{"compound": "H-capped Si(110) (one H per first-layer Si) functionalized with 0.8 F per nm² by displacement of H", "system": "recoil ejection of F from the surface, PKA: outermost F with 1 F–Si bond to the surface, E_PKA = 7.016 eV, direction: outward normal, cell: 1.25 nm², temperature: 0 K, one trajectory", "method": "r2SCAN molecular dynamics", "force on F at 6.61 fs (positive back toward the surface) [eV/Å]": 3.54, "force on F at 14.26 fs (positive back toward the surface) [eV/Å]": 2.96, "force on F at 23.14 fs (positive back toward the surface) [eV/Å]": 2.29, "force on F at 33.64 fs (positive back toward the surface) [eV/Å]": 1.35, "force on F at 45.64 fs (positive back toward the surface) [eV/Å]": 0.76, "force on F at 60.64 fs (positive back toward the surface) [eV/Å]": 0.43}
{"compound": "rearranged form of fluorinated rutile TiO2(110), with terminal F and bridging F", "system": "recoil ejection of F from the surface, PKA: outermost F with 1 F–Ti bond to the surface, E_PKA = 6.419 eV, direction: outward normal, cell: 1.15 nm², temperature: 0 K, one trajectory", "method": "r2SCAN molecular dynamics", "force on F at 7.01 fs (positive back toward the surface) [eV/Å]": 4.08, "force on F at 15.67 fs (positive back toward the surface) [eV/Å]": 2.95, "force on F at 26.98 fs (positive back toward the surface) [eV/Å]": 1.69, "force on F at 38.99 fs (positive back toward the surface) [eV/Å]": 0.86, "force on F at 56.27 fs (positive back toward the surface) [eV/Å]": 0.30}
{"compound": "fluorinated monoclinic HfO2(001), with 7.6 bridging F per nm², then modified (added HF: 0.9 per nm²)", "system": "recoil ejection of F from the surface, PKA: outermost F with 1 F–Hf bond to the surface, E_PKA = 8.155 eV, direction: outward normal, cell: 1.06 nm², temperature: 0 K, one trajectory", "method": "r2SCAN molecular dynamics", "remark": "the fragment may still share charge with the slab where its flight was stopped", "force on F at 6.09 fs (positive back toward the surface) [eV/Å]": 3.31, "force on F at 12.93 fs (positive back toward the surface) [eV/Å]": 2.75, "force on F at 19.37 fs (positive back toward the surface) [eV/Å]": 2.11, "force on F at 28.06 fs (positive back toward the surface) [eV/Å]": 1.50, "force on F at 37.06 fs (positive back toward the surface) [eV/Å]": 0.93, "force on F at 47.56 fs (positive back toward the surface) [eV/Å]": 0.61}
{"compound": "pristine Mo(110) after an uptake of 14.3 F atoms nm⁻²", "system": "recoil ejection of F from the surface, one trajectory with 5.598 eV imparted along the outward normal to the topmost atom, F, held to the surface by 2 F-Mo bonds, 0.84 nm² surface cell at 0 K", "method": "r2SCAN molecular dynamics", "force on F at 7.41 fs (positive back toward the surface) [eV/Å]": 3.24, "force on F at 16.27 fs (positive back toward the surface) [eV/Å]": 2.64, "force on F at 25.51 fs (positive back toward the surface) [eV/Å]": 1.94, "force on F at 39.66 fs (positive back toward the surface) [eV/Å]": 0.54, "force on F at 56.27 fs (positive back toward the surface) [eV/Å]": 0.26}